When an O atom (neighbours Zn at 1.93 Å (which has 4 O), Zn at 1.93 Å (4 O), In at 2.01 Å (4 O); 2.78 Å from the defect) at an O vacancy holding one H (charge +1; as H on metal; the missing O was bonded to 3 In; nearest metals In at 2.1 Å, In at 2.2 Å, In at 2.9 Å, In at 3.5 Å and Zn at 3.6 Å) in amorphous In-Zn oxide (In:Zn = 1:5) is calculated with r2SCAN ΔSCF (remark: not checked against measurements; a learned potential made the glass; without the cell's charged background, about 0.2 eV higher per unit of positive charge), the core-level O 1s binding-energy shift (relative to its element's mean in the defect-free film) is -0.13 eV. We ran HSE06 hybrid DFT on a substitutional phosphorus impurity at the silicon site (P_Si) in Si2N2O in Cmc2_1 (charge -2, spin 1/2, about C1 symmetry, nucleus: O with 1 Si at 1.62 Å and 1 P at 1.63 Å, 1.63 Å from the atom with the most spin) (remark: this charge is never the stable one) and found that its net p spin on the atom (in its PAW sphere) is 0.037 electrons. We ran RPBE at r2SCAN's lattice on the hydrogen–strontium complex (H_i–Sr_Hf) in HfZrO4 in Pc (polar orthorhombic phase, Hf and Zr in alternate (001) planes, charge -1, C1 symmetry) and found that its bond length H-O (at the defect) is 0.977 Å and its distance H···O (to the nearest acceptor that the defect's H faces) is 1.929 Å. When the gas-phase silylation MoO2(acac)2 + SiH4 → MoO2(SiH3)(acac) + Hacac (Hacac: acetylacetone (enol), acac: acetylacetonate) is calculated with ωB97X-D3(BJ) (remark: a species has a lower, rearranged form), the reaction entropy at 298 K and 1 bar is 61.6 J/(mol K) and the zero-point contribution to the reaction enthalpy is 9.1 kJ/mol. When a substitutional nitrogen impurity at the oxygen site (N_O) in theta-Al2O3 (in its lowest form at each charge) is calculated with r2SCAN meta-GGA (remark: not checked against measurements), the lowest principal value of the elastic dipole (positive if it expands the crystal) (charge -1, Fermi level at the valence band top) is 3.3 eV, the middle principal value of the elastic dipole (positive if it expands the crystal) (charge -1, Fermi level at the valence band top) is 4.5 eV and the highest principal value of the elastic dipole (positive if it expands the crystal) (charge -1, Fermi level at the valence band top) is 5.5 eV. When the aqueous cleavage of the Hf-N bond of Hf(OH)3-NH2 (a cluster model of the oxidised surface of a nitride of Hf) by OH⁻ (3 further explicit waters, etchant at 1 mol/L, hydrolysis) is calculated with LC-ωPBE-D3(BJ)/SMD//B3LYP-D4 (remark: this method missed its lab check; the change with temperature is unreliable; the metal has fewer neighbors than in many solids, so may react far more easily than its film; the metal may hold too few waters; ωB97M-V's barriers on metals are below measured ones), the log10 of the Eyring rate per bond in s⁻¹ (80 °C, 1 mol/L of etchant) is 5.4. We ran optB88-vdW//PBE0-D3(BJ) on the gas-phase reaction SiF(CH3)3 → Si(CH2)(CH3)2 + HF (remark: not checked against measurements) and found that its reaction enthalpy at 298 K is 353.0 kJ/mol. When gaseous Co(acac)3 (name: tris(acetylacetonato)cobalt) is calculated with binary-encounter-Bethe (BEB) theory on Hartree-Fock orbitals with an ωB97M-V threshold (remark: not checked against measurements; Hartree-Fock's electronic state may differ from DFT's), the peak total electron-impact ionization cross section is 44.4 Å² and the electron energy at the peak of the ionization cross section is 84 eV.